First-principles data

La₅AgPb₃ [P6₃/mcm]
functional: DFT (r2SCAN)
ΔHf: -0.69 eV atom⁻¹